First-principles data

Formula  Case  Functional  Remark  Result
P63/mmc titanium(10-11) on a P4mm lead titanate (100) substrate  -  r2SCAN+rVV10 with HSE06 band edges  this method failed a lab check: a barrier's change between two metals on one substrate  electron barrier 0.16 eV; hole barrier 2.70 eV
TiN(001) on CaTiO3(100) (orthorhombic perovskite structure)  -  r2SCAN+rVV10 with HSE06 band edges  -  electron barrier 0.15 eV
Pmmn Cu3Al(100) on P63mc CdBr2(0001) [4H polytype]  -  r2SCAN+rVV10 with HSE06 band edges  this method failed a lab check: a barrier's change between two metals on one substrate  electron barrier 0.47 eV; hole barrier 3.41 eV
hafnium digermanide/gallium nitride (0001) interface  -  r2SCAN with HSE06 band edges  this method failed its lab check  electron barrier 0.98 eV; hole barrier 2.17 eV
Mg2Au/c-BN(110) interface  -  r2SCAN with HSE06 band edges  this method failed its lab check  electron barrier 2.25 eV; hole barrier 3.53 eV
ScGa3/c-BN(001) interface  -  r2SCAN with HSE06 band edges  this method failed its lab check  electron barrier 3.00 eV; hole barrier 2.79 eV
P63/mmc PtSb(10-10) on a Fm-3m lithium iodide (100) substrate  -  r2SCAN+rVV10 with HSE06 band edges  this method failed a lab check: a barrier's change between two metals on one substrate  electron barrier 3.38 eV; hole barrier 1.58 eV
Rh2Si/silicon(110) interface, with Sc segregated at the interface  -  r2SCAN with HSE06 band edges  this method failed its lab check  electron barrier 0.60 eV; hole barrier 0.52 eV
P63/mmc Ti2AlC(0001) on an Ia-3 silver hexafluoroantimonate (110) substrate  -  r2SCAN+rVV10 with HSE06 band edges  this method failed a lab check: a barrier's change between two metals on one substrate  electron barrier 0.08 eV; hole barrier 3.25 eV
O in place of N at the interface of Pd(001) on GaN(0001)  1.42×10¹⁴ per cm²  DFT-r2SCAN  the cell has a built-in field; a lone dopant may differ; an idealized interface; this method failed its lab check on Si and Ge  electron barrier 1.21 eV; hole barrier 1.14 eV
Lu on InAlAs2(110)  -  r2SCAN with HSE06 band edges  this method failed a lab check: a barrier's change between two contacts on one III–V crystal; this method failed a lab check: a barrier's change between two nitrides or other such compounds on Si or Ge  electron barrier 0.29 eV; hole barrier 1.07 eV
Lu3Si5/boron phosphide (001) interface  -  r2SCAN with HSE06 band edges  this method failed a lab check: a barrier's change between two contacts on one III–V crystal; this method failed a lab check: a barrier's change between two nitrides or other such compounds on Si or Ge  electron barrier 1.20 eV; hole barrier 0.75 eV